DFT results

When a Cd_Si center in 4H-SiC (4H polytype, charge 0, spin 1, on the hexagonal site of Si, about Cs symmetry, nucleus: Cd with 4 C at 2.11 to 2.20 Å, part of the defect, 2.18 Å from the atom with the most spin) is calculated with PBEsol on HSE06 geometries (remark: the isotropic part lacks core polarization), the isotropic part of the hyperfine interaction with cadmium-111 is 116 MHz and the axial part (A∥ − a_iso)/2 of the cadmium-111 hyperfine interaction is 34.5 MHz.
We ran HSE on the Cd_Ga–Zn_Ga center in GaN (charge -1, spin 1/2, about C1 symmetry, nucleus: Cd with 4 N at 2.15 to 2.22 Å, part of the defect, 2.22 Å from the atom with the most spin) (remark: the isotropic part lacks core polarization) and found that its isotropic part of the hyperfine interaction with cadmium-111 is 298 MHz and its axial part (A∥ − a_iso)/2 of the cadmium-111 hyperfine interaction is -43.1 MHz.